Calculated properties

Calculations on an Al atom (bonded to 4 O at 1.73 to 1.85 Å; 2.1 Å from the defect's centre; 5.1 Å into the amorphous Al2O3 from the interface) at an O vacancy (charge +2; 5.2 Å into the amorphous Al2O3 from the interface) in a stack of amorphous Al₂O₃ film on amorphous In₃GaZn₂O₈ with PBEsol ΔSCF on HSE06 geometries (remark: atoms' shifts narrowly missed their lab check; one small model of the interface; includes a wider rearrangement of the stack; the frozen core made Al's shifts 12% off in test molecules) yield an Al 2p CLS, screening part (ref. mean line inside defect-free a-Al₂O₃) of 0.10 eV.